Calculated properties

| Crystal | Space group | System | Functional | Remark | Result |
|---|---|---|---|---|---|
| Si2N2O (disilicon dinitride oxide) | Cmc21 | V_N–H_i pair, charge -1, spin 1/2, about C1 symmetry, nucleus: Si with 1 O at 1.63 Å and 3 N at 1.72 to 1.73 Å, 3.13 Å from the atom with the most spin | r2SCAN on HSE06 geometries | this charge is never the stable one; the isotropic part lacks core polarization | isotropic part of the ²⁹Si hyperfine tensor -49.9 MHz; b(²⁹Si) (A∥ = a + 2b) -2.99 MHz |
| an interstitial O2 molecule in amorphous InGaZnO4 of low density (5.24 g/cm³) | - | charge -2, as a peroxide ion, with O bonded to In at 2.17 Å, In at 2.43 Å, and O bonded to Zn at 1.97 Å, Zn at 2.21 Å | r2SCAN meta-GGA | a learned potential made the glass | d_O–O 1.509 Å; harmonic frequency of the defect's highest localized mode with the host clamped 816 cm⁻¹; mean Bader charge on those oxygen atoms -0.71 e |
| SiO2 (silica) | - | primary knock-on oxygen atom, α-quartz structure, bonded to 2 Si, 180-atom cell at 0 K, kicked about 3° off the line of one of its bonds, away from that neighbour, 43° from pointing at a bonded neighbour, 109° from the c axis, on a line that passes 1.1 Å from the Si atom 1.2 Å ahead, one trajectory after a recoil of 18.8 eV | r2SCAN molecular dynamics | - | PKA displacement magnitude Δr(t = 29.12 fs) 2.31 Å; PKA displacement magnitude Δr(t = 41.32 fs) 2.63 Å; PKA displacement magnitude Δr(t = 62.85 fs) 2.68 Å; PKA displacement magnitude Δr(t = 94.82 fs) 2.51 Å; PKA displacement magnitude Δr(t = 141.58 fs) 2.35 Å; PKA displacement magnitude Δr(t = 211.02 fs) 1.98 Å |
| SiH2Cl2/wz-ZnO(10-10), hydroxylated (terminal OH: 3.0 nm⁻², bridging OH: 3.0 nm⁻², H2O: 3.0 nm⁻²) | - | coverage 0.75 per nm², reacted: split into SiOH3Cl (with OH from the surface, unbound) and Cl (on Zn), 1 Si-Cl bond opened | HSE06-D3//r2SCAN+rVV10 | not checked against measurements; other products may be lower | adsorption energy with surface reaction, referenced to the gas-phase molecule (exothermic negative) -1.79 eV |
| AlP | F-43m | slip by 1/6[11-2] on (111), in the glide set, beside an intrinsic fault, as in twinning | r2SCAN meta-GGA | not checked against measurements | unstable SFE with respect to the perfect crystal, out-of-plane relaxation only 1483 mJ/m²; fraction of the full slip at which the generalized stacking fault energy peaks, relaxed only along the normal 0.5; maximum restoring stress, relaxation along the plane normal only 21.32 GPa; γ at the end point of the slip curve, zero at the perfect crystal, atoms relaxed only perpendicular to the slip plane 18.7 mJ/m² |
| Al3Ni | Pnma | Al_i, in an open site, not as a dumbbell, lowest such form found | PBEsol + dilute-defect thermodynamics | not checked against measurements | Arrhenius formation energy at 300 °C at exact stoichiometry 2.41 eV; Arrhenius formation energy at 300 °C in Al-rich material (0.2 at.% excess Al) 2.06 eV; Arrhenius formation energy at 300 °C in Ni-rich material (0.2 at.% excess Ni) 2.68 eV |
| tetragonal (P42/nmc) phase of Hf0.5Zr0.5O2 doped with Gd on 12.5% of cation sites, with 3.12% of the O sites vacant for charge compensation | - | clamped to the polar phase's (111) plane at +2% biaxial strain, in its own lowest orientation, one quasi-random Hf14Zr14Gd4O62 cell | r2SCAN+rVV10 | the tetragonal cell is distorted, and is tetragonal only on average | mean Gd charge state from Bader partitioning, positive for electron loss 2.22 e; mean Hf charge state from Bader partitioning, positive for electron loss 2.72 e; mean Zr charge state from Bader partitioning, positive for electron loss 2.69 e; mean O charge state from Bader partitioning, positive for electron loss -1.37 e |
| clean (110) facet of W | - | reaction CF3COOH → C2OF3* + O* + H* (in which further bonds part too), 1.13 nm² cell, gas at 10 Pa | transition-state theory on r2SCAN+rVV10 | this method missed its lab check on sticking probabilities; other bonds change too | log10 of the net rate per site in s⁻¹ at 150 °C, ignoring competing reactions 4.4; log10 of the net rate per site in s⁻¹ at 250 °C, ignoring competing reactions 4.3; log10 of the net rate per site in s⁻¹ at 350 °C, ignoring competing reactions 4.3; log10 of the net rate per site in s⁻¹ at 450 °C, ignoring competing reactions 4.3 |
| otherwise H-covered Ge(110) | - | reaction PH2C(CH3)3(g) → PHC(CH3)3* + H* (dissociative adsorption) at two bonded surface atoms (bare Ge and bare Ge), 1.36 nm² cell | HSE06-D3(BJ)//r2SCAN+rVV10 with a ωB97M-V cluster correction | not checked against measurements | pre-reaction adsorption energy, negative when bound -1.44 eV; reaction energy with the separated reactants as the zero of energy, to the product -1.49 eV |
| Al(C2H5)3* on Al/Sc-terminated Al3Sc(111) | - | - | rev-vdW-DF2 | - | zero-point energy change on adsorption (ΔZPE) -0.02 eV; net Bader charge of the adsorbate -0.40 e; work function change upon adsorption at one adsorbate per 1.16 nm² -0.14 eV; top harmonic vibrational frequency of the adsorbed species 2991 cm⁻¹ |
| B1 magnesium oxide | - | H_i–H_i pair, in its lowest form at each charge | HSE06 hybrid DFT | not checked against measurements | V_rel (q = 0) 13.3 Å³; slope of the defect formation energy versus biaxial strain in the (001) plane (tensile positive) for charge state 0 -189 meV/%; dE_f/dε for uniaxial stress ∥ [110] (ε > 0 in tension, q = 0, min. over orientations) -117 meV/%; strain sensitivity of the defect formation energy under [110] uniaxial tensile stress, signed maximum over orientations (q = 0) -64 meV/% |
| an isolated pair of neutral Be and Hg atoms | - | lowest electronic state found, head-on collision, by centre-of-mass energy | scalar-relativistic ωB97M-V | not checked against measurements | distance of closest approach at 1000 eV 0.4004 Å; distance of closest approach at 3000 eV 0.256 Å |
| Gd-doped wurtzite GaN with Gd on 8.33% of cation sites | - | (0001) film at +2% biaxial strain, one quasi-random Ga44Gd4N48 cell, uniform polarization reversal through the layered hexagonal structure | DFT-LDA | - | Psp (half the switching charge along c) 121.1 μC cm⁻² |
| gas-phase reaction Pd(hfac)2 + H2 → PdH(hfac) + Hhfac | - | hfac: hexafluoroacetylacetonato | PBE0-D3(BJ)//ωB97M-V | not checked against measurements; the saddle lies below the separated products; oxidative addition wasn't searched | ΔH^‡ at 298 K for one step, referenced to isolated reactants 82.8 kJ mol⁻¹ |
| silicon-I | - | Ar_i, neutral, 1e20 defects/cm³ | PBEsol (partly with r2SCAN force constants) + T-matrix and Boltzmann transport | the same calculation in r2SCAN missed its lab check | lattice thermal conductivity at room temperature with defect scattering from force-constant changes only (defect mass neglected) 90.9 W/mK |
| Si(nPr)Cl3 adsorbed on hydroxylated anatase TiO2(001), with 4.7 terminal OH per nm² | - | coverage 0.78 per nm², intact | r2SCAN+rVV10 | not checked against measurements; the real surface's reconstruction is left out | electronic adsorption energy ΔE_ads, exothermic negative -0.83 eV |
| 2H-aluminum nitride | - | C_Al, charge +2, spin 1/2, about Cs symmetry, nucleus: C with 3 N at 1.41 Å, part of the defect, 2.76 Å from the atom with the most spin | HSE06 hybrid DFT | - | carbon-13 contact hyperfine coupling 2.28 MHz; axial component b of the carbon-13 hyperfine tensor (A∥ = a + 2b) 0.51 MHz; Voronoi atomic spin population ρ 0.004 electrons; p-projected spin magnetization within the atom's PAW sphere -0.003 electrons |
| interstitial Ir impurity in carbon-doped silicon oxide (SiCOH) with 2 CH3 per 3 Si | - | charge +2, mean over cells' lowest sites | r2SCAN meta-GGA | the glass is a bond-switching model | Ir Bader charge 0.78 e; net spin magnetization 1 μB |
| Al3Ta (tantalum trialuminide) | I4/mmm | Al_i, D022 structure | r2SCAN meta-GGA | not checked against measurements | effective formation energy at 300 °C and exact stoichiometry 4.12 eV |
| (0001)-oriented β-Si3N4 surface exposing 6.0 Si-H sites/nm² and 6.0 NH sites/nm² | - | reaction Si-H* + HfCl4 → Si-Cl* + HfHCl3, 1.50 nm² cell | ωB97M-V//r2SCAN+rVV10 | r2SCAN+rVV10 missed its lab check on barriers | activation barrier from the adsorbed state 1.61 eV; TS energy relative to separated reactants 0.87 eV |
| reaction CrO2Cl2(g) + SiH4(g) → CrO2(SiH3)Cl(g) + HCl(g) | - | - | PW6B95-D3(BJ)//ωB97X-D3(BJ) | not checked against measurements; a species has a lower, rearranged form | enthalpy of reaction at 298 K 37.2 kJ mol⁻¹ |
| HfCp2Cl2 adsorbed on bare Mo(110) | - | coverage 0.89 per nm², intact | r2SCAN+rVV10 | at best metastable, as a reacted form is lower in r2SCAN+rVV10 | slab deformation energy 0.13 eV; adsorbate distortion energy 1.54 eV; interaction energy of the deformed adsorbate and surface -4.11 eV; nonlocal correlation contribution to the adsorption energy (dispersion) -1.09 eV |
| O interstitial near the amorphous HfO2/amorphous InGaZnO4 interface | - | 3.9 Å into the amorphous HfO2 from interface 1, bonded to 3 Hf + 1 O at charge +2, bonded to 3 Hf at charge -2 | TASK | one site in one model; one charge is only metastable; the glass itself may hold the carrier; not converged with the cell's size; the same calculation in HSE06 missed its lab check | Fermi level above the amorphous InGaZnO4 VBM at which charge states +2 and +1 have equal formation energy -0.10 eV |
| gas-phase reaction SeHF → Se + HF | - | - | ωB97M(2)//PBE0-D3(BJ) | not checked against measurements; the products need a change of spin | ΔH^‡(298 K), single step 205.0 kJ mol⁻¹ |
| Pb-doped brookite TiO2 (1 Pb on Ti sites and 1 oxygen vacancy per 8 f.u.) | - | lowest arrangement found, stress-free | r2SCAN+rVV10 | this method missed its lab check; the rutile cell is partly reconstructed; the brookite cell is partly reconstructed; these methods wrongly put other TiO2 phases below rutile; the brookite cell's phonons weren't tested | energy with the rutile phase taken as zero -8.0 meV per formula unit |
| Y–Mo pair (neutral atoms, isolated) | - | lowest electronic state found, relative to the separate atoms | scalar-relativistic ωB97M-V | not checked against measurements | V(r = 2.2 Å) -0.963 eV |
| a-HfO2 functionalized with OH at 6.7 groups/nm² | - | surface Hf atom (bonded to 6 O, and to O of the adsorbate; 3.2 Å below the adsorbate-free surface's top heavy atom) beside reacted HCOOH (split into CHO2 (on Hf) and H (on O)), coverage 0.84 per nm² | PBEsol ΔSCF on r2SCAN+rVV10 geometries | its lab check passed, but had no case like this; one small patch, and a learned potential made the glass; its calibration, in a metal, may not carry over; other products may be lower; less sure for a transition metal in a compound | EB(Hf 4f7/2) (adsorbate-free surface E_vac = 0, calibrated to one experimental line) 20.38 eV |
| Hf–Au pair (neutral atoms, isolated) | - | lowest electronic state found | scalar-relativistic r2SCAN | - | highest occupied one-electron energy level at an internuclear separation of 0.45 Å -3.62 eV; highest occupied one-electron energy level at an internuclear separation of 0.5 Å -2.86 eV; highest occupied one-electron energy level at an internuclear separation of 0.6 Å -3.96 eV; highest occupied one-electron energy level at an internuclear separation of 0.7 Å -3.97 eV; highest occupied one-electron energy level at an internuclear separation of 0.8 Å -4.28 eV; highest occupied one-electron energy level at an internuclear separation of 0.9 Å -4.30 eV |
| Ni/Si-terminated NiSi(111) with one Si atom 2.5 Å below the surface replaced by Mo | - | axes b < a < c | RPBE on rescaled rev-vdW-DF2 geometries | the same calculation in rev-vdW-DF2 missed its lab check on pure metals; a whole plane shifted sideways, so it may depend on the slab's size | substitution energy E_sub (Mo on the Si site, elemental solid reference states) 1.89 eV; E_seg (vs. equivalent site 4.9 Å deep, negative when this site is preferred) -0.63 eV |
| antiparallel bilayer of PtSe2 on ZrS2 midway between AbC AcB and AbC BaC stacking | - | sites lettered from the bottom, anions in capitals, strained to a common lattice | DFT-LDA | not checked against measurements | relative energy ΔE (reference: AbC AcB stacking) 24.40 meV per unit cell; interlayer distance between facing atomic planes 2.964 Å; out-of-plane potential difference (top minus bottom, in vacuum) 46.9 mV |
| beta-SiC | - | Er on C's site | r2SCAN meta-GGA | - | dNN(Er–Si) at q = +4 2.46 Å; off-center distance of the Er dopant, charge state +4 1.02 Å; dNN(Er–Si) at q = +3 2.46 Å; off-center distance of the Er dopant, charge state +3 1.03 Å; dNN(Er–Si) at q = +2 2.46 Å; off-center distance of the Er dopant, charge state +2 0.97 Å |
| antimony-doped SiGe (F-43m) with a dopant concentration of 7.3×10²⁰ atoms/cm³ (3.12% of the germanium replaced) | - | ordered alloy, periodic array of neutral dopants, at the undoped r2SCAN lattice, no spin-orbit coupling | HSE06 on r2SCAN geometries | not checked against measurements | dopant scattering strength for electrons 0.04 eV from the band edge at scattering vector 0.57 Å⁻¹, as rms matrix element times cell volume 3 eV Å³ |